First-principles data

1. (11-20)-oriented TaHgS2 surface (space group R-3m), film 5.0 angstroms in thickness: PBEsol DOS within ~0.2 eV of E_F 0.263 states/eV per atom
2. ordered Ta0.5Nb0.5C (space group P4/mmm): RPBE DOS within ~0.2 eV of E_F 0.329 states/eV per atom, average v_F 8.737 10⁵ m/s
3. (100)-oriented titanium monosilicide surface (space group Cmmm), film 3.6 angstroms in thickness: PBE (remark: doubtful) DOS within ~0.2 eV of E_F 0.988 states/eV per atom
4. (100)-oriented orthorhombic palladium monosilicide surface, film 13.9 angstroms in thickness: PBE DOS within ~0.2 eV of E_F 0.382 states/eV per atom
5. TiSnS4 (space group P2/m), sheet, 4 layers: LDA (remark: doubtful) DOS within ~0.2 eV of E_F 0.198 states/eV per atom
6. (110)-oriented CsCl-type MgPd surface, film 6.8 angstroms in thickness: PBEsol DOS within ~0.2 eV of E_F 0.368 states/eV per atom
7. (001)-oriented tellurium surface (space group Pm-3m), film 9.6 angstroms in thickness: r2SCAN DOS within ~0.2 eV of E_F 0.641 states/eV per atom
8. corundum-type titanium(III) oxide (space group R-3c): PBE (remark: doubtful) DOS within ~0.2 eV of E_F 0.414 states/eV per atom
9. (010)-oriented NbW2 surface (space group Cmmm), film 4.5 angstroms in thickness: PBE DOS within ~0.2 eV of E_F 1.109 states/eV per atom
10. (100)-oriented ordered ZrSi0.5Ge0.5 surface (space group Pmn21), film 7.6 angstroms in thickness: PBE DOS within ~0.2 eV of E_F 0.495 states/eV per atom
11. (110)-oriented AuIn4 surface (space group Ccce), film 11.1 angstroms in thickness: WC (remark: doubtful) DOS within ~0.2 eV of E_F 0.362 states/eV per atom
12. (100)-oriented Co6Pd surface (space group C2/m), film 12.6 angstroms in thickness: PBE DOS within ~0.2 eV of E_F 1.120 states/eV per atom, spin polarization near the Fermi level -72.15 %, largest single-site spin moment (m_max) 1.960 Bohr magnetons